Simulation summary

1. TlRhVLi in F4̄3m, on the lattice of LiTaRhTl: DFT-LDA (remark: doubtful: the gap is so narrow that the bands may be inverted) hole effective mass (harmonic mean over directions) 0.297 m₀
2. RuSc₆Se₂ in P6̄2m, at 12 GPa: HSE density of states N(E) averaged over approximately EF ± 0.2 eV 0.549 states/eV per atom